Calculated properties

| Crystal | Space group | System | measured | Theory | Result |
|---|---|---|---|---|---|
| WMoSe₄ | P-6m2 | - | - | PBE+D3(BJ) | lattice constant a 3.276 Å; lattice constant c 12.74 Å; density 8.352 g/cm³; mean distance to the nearest neighbour 2.530 Å; mean distance from Mo to its 6 nearest neighbours 2.526 Å |
| WSSe | - | 2D sheet, 2L, θ = 180°, S-over-hollow registry | - | PBE+D3(BJ) | lattice constant a 3.220 Å; mean distance to the nearest neighbour 2.454 Å; height between the outermost atoms 9.578 Å; spacing of the two layers' centres 6.317 Å |
| CdInAlS₄ | - | 2D sheet | - | PBE+D3(BJ) | lattice constant a 3.834 Å; mean distance to the nearest neighbour 2.376 Å; height between the outermost atoms 9.505 Å |
| GeSb2Te4 | - | sheet, two layers, parallel, Te over a deeper Te | - | rev-vdW-DF2 | lattice constant a 4.256 Å; mean distance to the nearest neighbour 2.986 Å; height between the outermost atoms 24.98 Å; spacing of the two layers' centres 13.90 Å |
| In (indium metal) | P6₃/mmc | - | In (distorted ccp, I4/mmm): density 7.31 g/cm³ | r²SCAN | lattice constant a 3.334 Å; lattice constant c 10.96 Å; density 7.226 g/cm³; mean distance to the nearest neighbour 3.334 Å; mean distance from In to its 12 nearest neighbours 3.342 Å |
| InAlAsP | Pmm2 | - | - | PBEsol | lattice constant a 4.065 Å; lattice constant b 4.092 Å; lattice constant c 5.769 Å; density 4.286 g/cm³; mean distance to the nearest neighbour 2.450 Å; mean distance from As to its 4 nearest neighbours 2.530 Å |
| TaS₂ (tantalum disulphide) | - | 2D sheet, bilayer, 180° twist, S on top of S | - | PBE+D3(BJ) | lattice constant a 3.307 Å; mean distance to the nearest neighbour 2.470 Å; height between the outermost atoms 9.627 Å; spacing of the two layers' centres 6.484 Å |
| ZrS₂ (zirconium disulphide) | - | 2D sheet, parallel-stacked bilayer, S on top of Zr | - | PBE+D3(BJ) | lattice constant a 3.644 Å; mean distance to the nearest neighbour 2.560 Å; height between the outermost atoms 8.813 Å; spacing of the two layers' centres 5.894 Å |